## F–Si(111) (one Si–F bond per top-layer atom)
r2SCAN on r2SCAN+rVV10 geometries results
remark: an idealized termination
local electronic dielectric constant ε_el (middle of a thin slab, out of plane): 11.0

## a free-standing (001) film of 6 cation layers cut from polar orthorhombic (Pca21) ZrO2, polar axis c, with 2 × (O added as a peroxide) on each face per 27 Å² cell, faces named by its polarization as cut
r2SCAN on r2SCAN+rVV10 geometries results
remark: not checked against measurements; the film left that phase as it relaxed, and what it became depends on the search
slab energy in excess of the bulk crystal and free O2 at 0 K, divided by the total area of both surfaces: 1.816 J/m²
relative energy ΔE taking the bulk m-phase (P21/c) and isolated O2 at 0 K as zero: 554.1 meV per cation
vacuum level difference between the polar faces (positive minus negative): -0.01 eV